First-principles data

[r²SCAN] MgHfZn [#129]: DOS at E_F with SOC = 0.49 per eV per atom, cohesive energy E_c including the spin-orbit interaction = 3.19 eV/atom